Computed values

Calculations on KY2NiO5 (Immm) with r²SCAN+U yield a magnetic moment of 0.11 μB per atom.
With DFT-PBE, we obtain for PdPtF6 (R-3) a magnetic moment of 0.25 μB per atom. As measured, it has a saturation moment per atom of 0.212 μB (LiSbF6 type, 4.2 K, magnetization vs 1/H).
Calculations on Hg3Te2Se (C2) with DFT (r2SCAN) yield a magnetic moment of 0.00 μB per atom.
With DFT (r2SCAN), we obtain for PrPt3In5 (Amm2) (remark: 4f moments left out) a magnetic moment of 0.00 μB per atom.
With r²SCAN+U, we obtain for cubic double perovskite Sr2NiWO6 a magnetic moment of 0.00 μB per atom.
Calculations on Sr3Fe4CrO12 (C2) with r²SCAN+U yield a magnetic moment of 0.00 μB per atom.
With DFT (r2SCAN), we obtain for Li5AuO4 (I-4) a magnetic moment of 0.00 μB per atom.
Calculations on BaAg2SnS4 (I222) with r²SCAN+rVV10 yield a magnetic moment of 0.00 μB per atom.
With r²SCAN+U+rVV10, we obtain for KNaMn2O4 (C2/m) a magnetic moment of 0.00 μB per atom.
With DFT (r2SCAN), we obtain for NaGdHgF6 (P3) (remark: the magnetic order is undecided) a magnetic moment of 0.78 μB per atom.
With r²SCAN+rVV10, we obtain for Sc3UZrS5 (R3m) (remark: the magnetic order is undecided) a magnetic moment of 0.25 μB per atom.
Calculations on BaNi5As3 (Cmcm) with DFT (r2SCAN) yield a magnetic moment of 0.00 μB per atom.
With r²SCAN+D4, we obtain for (Se6)(NH3)2 (P-1) a magnetic moment of 0.00 μB per atom.
Calculations on GdCu2 (Imma) with r²SCAN+rVV10 (remark: the magnetic order is undecided) yield a magnetic moment of 2.48 μB per atom.
With r²SCAN+U, we obtain for NaBeTiCl7 (C2/m) a magnetic moment of 0.00 μB per atom.
With HSEsol, we obtain for Cu2CdHfTe4 (P-42m) a magnetic moment of 0.00 μB per atom.
With DFT (r2SCAN), we obtain for Cs3LaF6 (P21/c) a magnetic moment of 0.00 μB per atom.
With DFT (r2SCAN), we obtain for Sc3PtC (P4/mmm) a magnetic moment of 0.00 μB per atom.
Calculations on CuAs2P2Br (P-1) with DFT (r2SCAN) yield a magnetic moment of 0.00 μB per atom.
With DFT (r2SCAN), we obtain for NaCoS2 (P-3m1) a magnetic moment of 0.00 μB per atom.
With r²SCAN+rVV10, we obtain for Bi3AlO6 (R3) a magnetic moment of 0.00 μB per atom.
With r²SCAN+rVV10, we obtain for BiOI (R-3m) a magnetic moment of 0.00 μB per atom.
With r²SCAN+U, we obtain for V(OH)Br (I41md) a magnetic moment of 0.00 μB per atom.
Calculations on Lu2Cu2Se3S (P21) with DFT (r2SCAN) yield a magnetic moment of 0.00 μB per atom.
Calculations on Ti2Nb5C (C2/m) with r²SCAN+rVV10 yield a magnetic moment of 0.00 μB per atom.
With DFT (r2SCAN), we obtain for SmNi4Cd (F-43m) (remark: 4f moments left out) a magnetic moment of 0.13 μB per atom.
With DFT (r2SCAN), we obtain for Gd2FeTe4 (Fd-3m) (remark: the magnetic order is undecided) a magnetic moment of 2.57 μB per atom.
Calculations on Tl2AgCuF6 (Fm-3m) with hybrid DFT (HSE06) yield a magnetic moment of 0.00 μB per atom.
With r²SCAN+D4, we obtain for Ge3As2Te6 (R-3m) a magnetic moment of 0.00 μB per atom.
Calculations on NaMgAs (R-3m) with r²SCAN+rVV10 yield a magnetic moment of 0.00 μB per atom.
Calculations on Cs3LuCl6 (P21/c) with DFT (r2SCAN) yield a magnetic moment of 0.00 μB per atom.
With r²SCAN+U, we obtain for MnMoO4 (P63mc) a magnetic moment of 0.00 μB per atom.